Simulation summary

Q: What does rev-vdW-DF2 give for Cl absorbed interstitially just beneath the RuAl(110) surface with Al/Ru termination (Cl coverage of 1.3 atoms/nm², most favorable site 2.15 to 4.3 Å beneath the surface) (remark: metastable, as a structure with a displaced host atom lies lower)?
A: The vibrational wavenumber of Cl in the frozen host (lowest of its three modes) is 257 1/cm, the wavenumber ν̃ of the second highest of three localised chlorine vibrations in a static lattice is 320 1/cm and the highest of the three vibrational frequencies of Cl (host atoms fixed) is 425 1/cm.